First-principles data

HSE06+D3(BJ) run on ordered Hf₀.₅Zr₀.₅SSe (P2/m) finished: volume = 22.6 Å³ per atom
r²SCAN run on LaZnN (P4₂/mmc) finished: density of states within about 0.2 eV of the Fermi level = 0.516 states/eV per atom, Drude plasma energy (mean over directions) = 4.202 eV, Drude plasma energy (in the basal plane) = 4.683 eV, Drude plasma energy (along c) = 3.016 eV, resistivity times mean free path, ρλ (mean over directions) = 14.82 10⁻¹⁶ Ω m², resistivity times mean free path, ρλ (in the basal plane) = 12.27 10⁻¹⁶ Ω m²
GFN1-xTB (tight binding) run on InAl₂BP₄ (R3m) finished: volume = 20.3 Å³ per atom
HSE run on Sr₂CaGeO (P4/mmm) finished: volume = 24.2 Å³ per atom